| crystal | symmetry | system | theory | work function [eV] |
|---|---|---|---|---|
| VRh2Sn | I4/mmm | (100) surface, 8.0 Å film | PBEsol | 4.39 |
| PdNiGeSi | Pmn21 | (010) surface, 5.7 Å film | PBE | 4.69 |
| ordered Zr0.5Hf0.5C | R-3m | (10-10) surface, 5.7 Å film | LDA | 4.18 |
| Pd2AgSn2 | P3m1 | (11-20) surface, 6.7 Å film | r2SCAN | 4.47 |